Hf2Fe7 (C2/m, no. 12) by PBEsol+DMFT -> computed band gap 0.00 eV
Ti2Ni4ZnAl (P-3m1, no. 164), -1.2% uniaxial strain along [1-100] by HISS -> computed band gap 0.00 eV
ScTaNb (P3m1, no. 156) by HSE -> computed band gap 0.00 eV
ordered Hf0.5Ti0.5O2 (Pm, no. 6) by HSEsol -> computed band gap 3.86 eV; vs measured: Hf0.5Ti0.5O2 (orthorhombic, Pbcn): optical gap = 3.42 eV (film, annealed, indirect allowed transition, XPS Hf:Ti 0.38:0.62, optical absorption)
IrGeTe4 (P2/m, no. 10), on the lattice of IrSnTe4 by HSE -> computed band gap 0.00 eV
SnPtO4 (Cmmm), -1.5% biaxial strain in the (100) plane by HSEsol -> computed band gap 1.64 eV
CS2 (P42/mnm), at 4 GPa by HLE16 -> computed band gap 2.76 eV
KGaBr6 (P1, no. 1), on the lattice of RbGaBr6 by HSE06@PBE -> computed band gap 3.39 eV
SrHfO3 (strontium hafnium oxide) (Cmcm, no. 63), +2% uniaxial strain along [100], other dimensions held by HSE -> computed band gap 4.91 eV; vs measured: unstrained SrHfO3 (cubic perovskite, Pm-3m): band gap = 6.1 eV
PdNi2InSb (P3m1, no. 156), +2% biaxial strain in the (0001) plane by HISS+SOC -> computed band gap 0.00 eV
cubic rubidium trifluorocadmate (Pm-3m, no. 221) by GW (G0W0@r2SCAN) -> computed band gap 6.43 eV
NbTe2 (niobium(IV) telluride) (P-6m2, no. 187) by HSE06+D3(BJ) -> computed band gap 0.00 eV; vs measured: NbTe2 (phase not stated): band gap = 0 eV (metallic, no gap)
YGa12 (Fm-3m, no. 225) by HSE -> computed band gap 0.00 eV
HgBiAsSe (R3m) by GGA-PBEsol -> computed band gap 0.00 eV
FeAlSi2 (Cmcm, no. 63), +4.5% uniaxial strain along [001] by HSE -> computed band gap 0.00 eV
Y3AgPd2Si2Ge (Amm2, no. 38), +3% uniaxial strain along [100] by BLYP -> computed band gap 0.00 eV
La2NiAgGe4 (Amm2, no. 38) by GGA-PBEsol -> computed band gap 0.00 eV
KLaCl4 (P4/mmm, no. 123) by RS-DDH -> computed band gap 6.75 eV
PdB (I41/amd, no. 141), on the lattice of CoB by r²SCAN -> computed band gap 0.00 eV
C3H7PO2 (P-1, no. 2) by MGGAC -> computed band gap 4.94 eV
Rb2KAu3Bi2 (R-3m, no. 166), +3% shear strain between [0001] and [11-20] by TPSSh -> computed band gap 1.45 eV
ordered K2Na0.5Li0.5BP2 (Cm, no. 8), at 3 GPa by r2SCANh -> computed band gap 2.66 eV
K2CaTiSe4 (P1, no. 1) by HSE -> computed band gap 1.85 eV
C11H24Cl6Ga2Te2 (P-1, no. 2) by HSE06+D3 -> computed band gap 5.07 eV